Cu$_{2}$BeSiTe$_{4}$ (I$\bar{4}$2m)
functional: r2SCAN
bulk modulus B: 59 GPa